- tungsten monoboride (C2/c, #15), substitutional sulfur impurity at the boron site (S_B), on 1 of 14 sublattice sites: HSE06 substitution energy 4.46 eV
- intermetallic MgYZn (P31m, #157), substitutional aluminum impurity at the magnesium site (Al_Mg), on 1 of 9 sublattice sites: r²SCAN substitution energy -0.54 eV
- alpha-La2O9W2, substitutional selenium impurity at the tungsten site (Se_W) (5-fold site), on 1 of 4 sublattice sites: GGA-PBEsol (remark: doubtful: it relaxed to a cell whose proportions differ from the given one's by over 8%) substitution energy 6.06 eV
- tellurium dioxide (C2/c, #15), substitutional bismuth impurity at the tellurium site (Bi_Te), on 1 of 8 sublattice sites: HSE06 (remark: doubtful: it includes the strain energy of another functional's geometry) substitution energy 1.37 eV
- intermetallic Fe3Ga (Pm-3n, #223), substitutional cobalt impurity at the iron site (Co_Fe), on 1 of 24 sublattice sites: GGA-PBEsol substitution energy -0.02 eV
- intermetallic VNi2Zn (P4/mmm, #123), substitutional aluminum impurity at the zinc site (Al_Zn), on 1 of 8 sublattice sites: r²SCAN substitution energy -0.69 eV
- ScTl2BiS4 (scandium thallium bismuth sulfide) (P2/m, #10), substitutional lead impurity at the bismuth site (Pb_Bi), on 1 of 4 sublattice sites: GGA-PBEsol substitution energy 0.38 eV
- SrCaNI (P-6m2), Br substituting for I (next to 6 Ca), 1 in 8: HSE06 (remark: doubtful: it includes the strain energy of another functional's geometry) substitution energy -0.73 eV
- As4Ga5Sb (I-4, #82), substitutional lead impurity at the gallium site (Pb_Ga) (next to 4 As), on 1 of 20 sublattice sites: LDA (remark: doubtful: it includes the strain energy of another functional's geometry) substitution energy 1.43 eV
- Cd3HgS2Se2 (R3m, #160), substitutional indium impurity at the mercury site (In_Hg), on 1 of 4 sublattice sites: HSE06 (remark: doubtful) substitution energy -0.31 eV
- intermetallic Y10Ga3Bi3 (P-62m, #189), substitutional scandium impurity at the yttrium site (Sc_Y) (next to 3 Bi, 2 Ga and 10 Y), on 1 of 20 sublattice sites: GGA-PBEsol substitution energy 0.27 eV
- Rh7Pt (Fm-3m), Cu substituting for Pt, 1 in 4: r²SCAN+rVV10 substitution energy 0.53 eV
- Sc3C2 (scandium carbide) (R-3c, #167), substitutional titanium impurity at the scandium site (Ti_Sc), on 1 of 18 sublattice sites: HSE06 (remark: doubtful: the cells may differ in a second way, such as a distortion that only some of them made, so their differences needn't come from the stated change) substitution energy -0.14 eV
- LiBa2RuO6 (lithium barium ruthenium oxide) (R-3m, #166), substitutional magnesium impurity at the lithium site (Mg_Li), on 1 of 4 sublattice sites: r²SCAN substitution energy -2.60 eV
- Na2LaBiTe4 (sodium lanthanum bismuth telluride) (P2/m, #10), substitutional strontium impurity at the lanthanum site (Sr_La), on 1 of 4 sublattice sites: optPBE-vdW (remark: doubtful: it includes the strain energy of another functional's geometry) substitution energy 1.34 eV
- AlC2Zr3 MAX phase, substitutional silicon impurity at the carbon site (Si_C), on 1 of 16 sublattice sites: HSE06 substitution energy 2.83 eV